At the HSE06 ΔSCF on r2SCAN+rVV10 geometries level, an F atom (in F5Mo; bonded to Mo, and to Hf of the surface) of reacted MoF6 (split into F5MoO (with O from the slab, on Hf) and F (on Hf)) on hydroxylated m-HfO2(001) at a bridging OH coverage of 7.6 nm⁻² (θ = 0.95 nm⁻²) (remark: not checked against measurements; other products may be lower) shows a F 1s core-level shift (CLS) from the line of F bound to Mo in gas-phase MoF6 of -3.30 eV.